DFT results

DFT-r2SCAN predicts that tetragonal AsSbSr₄ (space group P4/mmm, no. 123) has an E_f of -1.03 eV atom⁻¹.

DFT-PBEsol predicts that orthorhombic LiSSeY (space group Cmm2, no. 35) has an E_f of -1.77 eV atom⁻¹.

r2SCAN+SOC predicts that trigonal Zr-Ta-Rh compound ZrTa₂Rh₉ (space group P3̄m1, no. 164) has an E_f of -0.68 eV atom⁻¹.

DFT-HSE06 gives cubic Mg-Sn-Ni compound MgSnNi₂ (space group Fm3̄m, no. 225) an E_f of -0.33 eV atom⁻¹.

DFT-PBEsol gives orthorhombic Al₃As₂Sb (space group Imm2, no. 44) an E_f of -0.31 eV atom⁻¹.

vdW-DF2 predicts that orthorhombic Zr-Nb-Ir compound Zr₂NbIr₂ (space group Immm, no. 71) has an E_f of -0.66 eV atom⁻¹.

DFT-HSE06 gives cubic Mn-Pd-In compound MnPd₂In (space group Fm3̄m, no. 225) an E_f of -0.75 eV atom⁻¹.

SevenNet-l3i5 (machine-learned potential) gives orthorhombic GaLaOSe₂ (space group Pca2₁, no. 29) an E_f of -1.84 eV atom⁻¹.

DFT-r2SCAN gives NiPtSb2 (space group P-3m1) an E_f of -0.35 eV atom⁻¹.

DFT-PBEsol gives trigonal cesium strontium aluminum iodide (CsSrAlI₆) (space group P312, no. 149) an E_f of -1.37 eV atom⁻¹.

N12 gives monoclinic La₃NOSe₂ (space group C2/m, no. 12) (remark: doubtful: it includes the strain energy of another functional's geometry) an E_f of -2.22 eV atom⁻¹.

PET-OMat-S (machine-learned potential) predicts that rhombohedral barium gold nitride (Ba₂AuN) (space group R3̄m, no. 166) has an E_f of -0.55 eV atom⁻¹.